{"compound": "CH3N(CH3)CHC(CH2)O adsorbed on Ni-terminated δ-Ni2Si(100) (axes b < a < c)", "method": "rev-vdW-DF2", "shortest C–Ni bond length between adsorbate and surface [Å]": 2.07, "shortest O–Ni bond length between adsorbate and surface [Å]": 1.95, "shortest N–Ni bond length between adsorbate and surface [Å]": 2.04, "d_max(C-C) within the adsorbate [Å]": 1.46, "C–O bond length in the adsorbate [Å]": 1.30, "longest C–N bond in the adsorbed species [Å]": 1.48}
{"compound": "Si (elemental silicon)", "system": "Te–vacancy pair (Te_Si–v_Si), charge -1, spin 1/2, about Cs symmetry, nucleus: Si with 4 Si at 2.36 Å, 4.0 Å from the atom with the most spin, mean of 2 alike", "method": "HSE", "remark": "the isotropic part lacks core polarization", "²⁹Si isotropic hyperfine coupling constant [MHz]": -11.1, "A_dip(²⁹Si) (A∥ = A_iso + 2A_dip) [MHz]": -1.91}
{"compound": "gas-phase dissociative ionization e⁻ + AlCl2(hfac) → AlCl2⁺ + hfac + 2 e⁻", "system": "hfac: hexafluoroacetylacetonato", "method": "B2GP-PLYP-D3(BJ)//ωB97X-D3(BJ)", "remark": "not checked against measurements", "thermodynamic threshold energy at 0 K [eV]": 13.88}
{"compound": "RuAl (ruthenium monoaluminide)", "space_group": "Pm-3m", "system": "Pt diffusing by the vacancy mechanism, replacing ruthenium, paired with a vacancy on the Ru sublattice, rich limits from elemental solids or vacancy formation energy falling to zero, secondary compounds ignored", "method": "PBEsol on r2SCAN geometries", "remark": "the same calculation in r2SCAN missed its lab check; diffusion in real samples may be far faster", "activation energy of diffusion with equilibrium vacancies, Ru-rich [eV]": 4.18, "activation energy of diffusion with equilibrium vacancies, Al-rich [eV]": 2.92}
{"compound": "Gd-doped zinc-blende Al0.67Sc0.33N (12.5% of cations replaced)", "system": "fully relaxed Al26Sc16Gd6N48 supercell, one special quasi-random structure", "method": "r²SCAN", "remark": "not checked against measurements", "lattice parameter a [Å]": 4.653}
{"compound": "gaseous CoH", "system": "name: cobalt monohydride", "method": "ωB97M-V//ωB97X-D3(BJ)", "spin multiplicity of the ground state": 3}
{"compound": "aqueous reaction Si(OH)3(N(CH3)2) + H3PO4 → CH3(NHCH3) + Si(OH)3(OP(O)(OH)2)", "system": "solutes in molecular (undissociated) form, 1 M in pure water, implicit solvation only", "method": "LC-ωPBE-D3(BJ)/SMD//B3LYP-D4", "remark": "checked against only a few measurements", "Gibbs free energy of reaction at 25 °C [kJ/mol]": -53.1}
{"compound": "complexation equilibrium [Al(HO2)(H2O)5]²⁺ + HO2⁻ ⇌ [Al(HO2)2(H2O)4]⁺ + H2O in water", "system": "ligand, in any protonation state: peroxide", "method": "ωB97M-V/SMD//B3LYP-D4 with 12 explicit outer waters plus a DLPNO-CCSD(T) correction found without them", "remark": "the same calculation in ωB97M-V/SMD missed its lab check; the method's mean absolute error on like measurements is 2.3 log units", "log K for binding at 25 °C": 3.6}
{"compound": "SiN(C(CH3)(NCH3))(CH3) surface species on ruthenium (10-11)", "method": "rev-vdW-DF2", "remark": "some starts fell apart, so it may be short-lived", "shortest N–Ru bond length between adsorbate and surface [Å]": 2.12, "shortest C–Ru bond length between adsorbate and surface [Å]": 2.12, "shortest Si–Ru bond length between adsorbate and surface [Å]": 2.40, "longest C–N bond in the adsorbed species [Å]": 1.48, "d(C–C) in the adsorbate [Å]": 1.51, "N–Si bond length in the adsorbate [Å]": 1.85}
{"compound": "HfRuSi", "space_group": "Ima2", "system": "after r2SCAN structural relaxation, unit cell with c < a < b", "method": "GGA-PBEsol", "Fermi velocity averaged over the Fermi surface [×10⁵ m/s]": 3.54}
{"compound": "bare W(110) surface relative to amorphous HfO2 with 6.7 OH nm⁻²", "system": "initial uptake of tetrakis(tert-butoxo)hafnium after the inhibitor butanal (100 Pa; a full layer wherever it stays), precursor partial pressure 10 Pa", "method": "transition-state theory on r2SCAN+rVV10 (no better than guessing on published processes)", "remark": "this method missed its lab check on sticking probabilities; first steps on ideal surfaces, not a film's selectivity; one patch of a glass that a learned potential made; this approach missed its lab check on selectivity; uptake on HfO2 is rough; uptake on W(110) may be too high", "log10 of the uptake selectivity for W(110) over HfO2 (ratio of rates) at 150 °C": -30.3, "log10 of the uptake selectivity for W(110) over HfO2 (ratio of rates) at 250 °C": -26.7, "log10 of the uptake selectivity for W(110) over HfO2 (ratio of rates) at 350 °C": -24.1}
{"compound": "La2Sn5", "space_group": "Cmmm", "system": "r2SCAN-relaxed structure, a < c < b", "method": "r²SCAN", "Sharvin conductance per unit area through the (001) plane [×10¹⁵ S/m²]": 0.303, "Sharvin conductance per unit area through the (100) plane [×10¹⁵ S/m²]": 0.326, "Sharvin conductance per unit area through the (010) plane [×10¹⁵ S/m²]": 0.195, "Sharvin conductance per unit area through the (110) plane [×10¹⁵ S/m²]": 0.325, "Sharvin conductance per unit area through the (101) plane [×10¹⁵ S/m²]": 0.302, "Sharvin conductance per unit area through the (011) plane [×10¹⁵ S/m²]": 0.302}
{"compound": "a-In-Ga-O (cation ratio In:Ga = 1:1)", "system": "O atom (neighbours Ga at 1.90 Å (which has 4 O), Ga at 1.92 Å (5 O), In at 2.07 Å (5 O)), melt-quench model no. 1, without defects, 1 eV smearing, energy calibration from the experimental ZnO peak position", "method": "LAK with a full core hole on r2SCAN geometries", "remark": "not checked against measurements; a learned potential made the glass", "cross section at the 1st of 3 maxima in the O K-edge NEXAFS spectrum [Mb]": 1.02, "σ_peak (O K-edge, 2nd of 3 peaks) [Mb]": 0.82, "absolute height of the 3rd of 3 oxygen K-edge absorption peaks [Mb]": 0.43}
{"compound": "short-circuited Co(0001)/wurtzite Al0.75Sc0.25N(0001)/Co(0001) capacitor", "system": "8 cation planes thick, ordered alloy with zigzag chains of the rarer cation, hcp Co strained to fit the film, abrupt single-domain model, at the interface that the polarization points away from", "method": "r2SCAN+rVV10", "remark": "not checked against measurements; an electrode reconstructed", "interfacial separation (outermost film cations to first electrode plane) [Å]": 2.43, "intralayer buckling of the electrode's 1st layer [Å]": 0.32, "net Bader charge on the half of the electrode adjacent to the interface [e/nm²]": 2.99, "mean magnetic moment in the electrode's first plane [μB]": 1.84, "mean Bader charge q_Bader of the film's outermost N [e]": -2.01, "greatest out-of-plane protrusion of the film's N atoms past its interfacial cation layer [Å]": 0.74}
{"compound": "one N atom + pristine 1L-WS2 (1H phase, no substrate)", "system": "at the penetration transition state", "method": "r2SCAN+rVV10", "remark": "bonds of the sheet break open", "membrane deformation energy [eV]": 2.38, "M_tot (spin) [Bohr magnetons]": 1}
{"compound": "W (wolfram)", "space_group": "Im-3m", "system": "P interstitial, lowest-energy site, P coordinated by 6 W, P from PH3 with H2 released", "method": "r²SCAN", "remark": "not checked against measurements", "energy of solution ΔE_sol (ZPE not included) [eV]": 5.82, "dissolution energy including zero-point vibrational energy [eV]": 5.67}
{"compound": "normal spinel magnesium aluminium oxide", "system": "Mo incorporated on the Mg sublattice", "method": "HSE", "remark": "less sure for a partly filled d or f shell; the host's gap may be too narrow", "donor level (+/0) above E_v [eV]": 4.91, "donor level (+/0) below E_c [eV]": 2.27, "acceptor level (0/-) above E_v [eV]": 6.16, "acceptor level (0/-) below E_c [eV]": 1.02}
{"compound": "the gas-phase dissociation InF2(NH2) → InF2 + NH2", "method": "PBE0-D3(BJ)//ωB97X-D3(BJ)", "remark": "not checked against measurements", "bond dissociation energy (BDE) at 0 K [eV]": 2.75}
{"compound": "ZnSe (zinc monoselenide)", "system": "Ge incorporated on the Zn sublattice", "method": "G₀W₀@r2SCAN + r2SCAN relaxation energies", "remark": "the host's gap may be too narrow; not converged with the cell's size; not checked against measurements", "double donor level (2+/+) above E_v [eV]": 1.25, "donor level (+/0) above E_v [eV]": 1.49}
{"compound": "reaction Mo(acac)3(g) + 9 O2(g) → Mo(s) + 9 CO2(g) + 6 CO(g) + 21/2 H2(g)", "system": "acac: acetylacetonate", "method": "ωB97M-V with measured sublimation enthalpies", "remark": "this method missed its lab check", "reaction enthalpy at 298 K [eV]": -29.85}
{"compound": "gas-phase dissociative ionization e⁻ + Si(OH)2(OMe)2 → Si(OH)2(OMe)⁺ + OCH3 + 2 e⁻", "method": "B2GP-PLYP-D3(BJ)//ωB97X-D3(BJ)", "remark": "not checked against measurements", "thermodynamic threshold energy at 0 K [eV]": 11.71}
{"compound": "HfCl4 + SiH3N(CH3)2 → Hf(N(CH3)2)Cl3 + SiH3Cl (ligand exchange, gas phase)", "method": "ωB97X-D3(BJ)", "Hf–Cl bond distance (reacting bond, first reactant) [Å]": 2.31, "first-reactant Mayer bond order for the Hf–Cl bond that undergoes reaction": 1.17, "Hf partial charge in the first reactant (Hirshfeld scheme) [e]": 0.66, "second reactant's reacting Si–N bond length [Å]": 1.72, "Mayer's bond order for the reacting silicon-nitrogen bond in the second-listed reactant": 1.11, "Hirshfeld (stockholder) charge of silicon in the second reactant [e]": 0.34}
{"compound": "α-cristobalite SiO2(101) with 4.9 single Si-OH groups per nm²", "system": "reaction O-SiMe2(NMe2)* + MeOH → O-SiMe2(OMe)* + HNMe2 (co-reactant's ligand exchange; following O-H* + SiMe2(NMe2)2 → O-SiMe2(NMe2)* + HNMe2; the grafted Si is bonded to one O of the surface), 1.63 nm² supercell", "method": "rev-vdW-DF2//r2SCAN+rVV10", "remark": "not checked against measurements", "adsorption energy of the reactant before it reacts (negative values mean binding) [eV]": -0.75, "energy change on going from the separated reactants to the separated products [eV]": -0.24, "ΔE_rxn from the separated reactants to the separated products, at the most favourable site found [eV]": -0.38}
{"compound": "fluorine substituting for oxygen in amorphous indium zinc oxide with In:Zn = 1:1", "system": "on O site, pre-defect bond distances 1.97 Å to Zn and 2.17/2.17/2.22 Å to In", "method": "DD-PBE0", "remark": "a learned potential made the glass; not checked against measurements; one site in one model", "O vacancy filling energy relative to ½F2 (q = 0 empty, q = +1 filled, E_F at the CBM, negative if exothermic) [eV]": -4.75, "O vacancy filling energy relative to ½F2 (q = +2 empty, q = +1 filled, E_F at the CBM, negative if exothermic) [eV]": -4.69}